Crystal, Symmetry, System, observed, Method, Remark, E_f [eV per atom]
cubic caesium lead chloride, Pm-3m, -, -, vdW-DF-C09, doubtful: it includes the strain energy of another functional's geometry, -1.82
CNNbRu, P3m1, -, -, MACE-MPA-0 (machine-learned potential), -, -0.13
B₂CoFe, Pmc2₁, -, -, r²SCAN, doubtful: it includes the strain energy of another functional's geometry, -0.24
CdPbSSe, Pmm2, -, -, GGA-PBE, -, -0.47
CuPb4Se4S4, R3m, -, -, DFT-LDA, doubtful: it includes the strain energy of another functional's geometry, -0.08
MgO₂Sn, P3m1, -, -, GGA-PBE, -, -1.76
Co₂GaO₄, I4₁/amd, -, -, PBE+U, -, -1.62
CuPdSn, I4/mmm, -, -, GGA-PBEsol, -, -0.30
Al₁₀Cu₂Gd, Cmcm, -, -, PBE+U, -, -0.15
ReS₂Te₂W, P-6m2, -, -, PET-OMat-S (machine-learned potential), doubtful: it includes the strain energy of another functional's geometry, -0.11
CoCuPt, P3m1, -, -, GGA-PBE, doubtful: it includes the strain energy of another functional's geometry, 0.05
LuSi2TaO8, I-4, -, -, GGA-PBE, -, -2.93
GaN₂Y, P-3m1, -, -, GGA-PBEsol, -, -0.90
Fe₃Ni₃Pt, R3m, -, -, r²SCAN, doubtful: it includes the strain energy of another functional's geometry, -0.01
GeHfO₆Si, P2, -, -, GGA-PBEsol, -, -2.62
Mo3SnSe8, -, sheet, -, PET-MAD-S 1.6 (machine-learned potential), doubtful: it includes the strain energy of another functional's geometry, -0.38
NaTiNi2F10, Fdd2, -, -, PBE+U, -, -2.79
As₂OSi₂, Cmc2₁, -, -, GGA-PBE, -, -0.68
AlCWZr, P-3m1, P3m1 order with 17% unlike pairs, -, GGA-PBE, doubtful: it includes the strain energy of another functional's geometry, -0.39
MoS₆SnTi, Cm, -, -, GGA-PBEsol, doubtful: it includes the strain energy of another functional's geometry, -0.78
NbO₈W₃, Cmmm, -, -, GGA-PBEsol, -, -2.16
WN, F-43m, -, WN (phase not stated): formation enthalpy = -24 kJ/mol, MACE-MPA-0 (machine-learned potential), -, 0.10
BGaInN₃, P3m1, -, -, SevenNet-l3i5 (machine-learned potential), -, -0.05
GaIn₂N₃, Cc, -, -, RPBE, -, -0.05
AgKO, P6₃/mmc, -, -, DFT-LDA, doubtful: it includes the strain energy of another functional's geometry, -0.72
InP₂Tl, P4/mmm, -, -, DFT-LDA, -, 0.20
CaCdO₆Si₂, C2/c, -, -, GGA-PBEsol, -, -2.62
AuHfPd₄Zn₂, R-3m, -, -, GGA-PBE, -, -0.51
As₃Ga₇InP₅, Cm, -, -, GGA-PBE, -, -0.36
Co₃PtRu₂Ta₂, C2/m, -, -, r²SCAN, doubtful: it includes the strain energy of another functional's geometry, -0.20
GaIn₃S₄, Pm, -, -, DFT-LDA, doubtful: it includes the strain energy of another functional's geometry, -0.62
AgGdO₆Ti₂, Pmc2₁, -, -, PBE+U, -, -3.13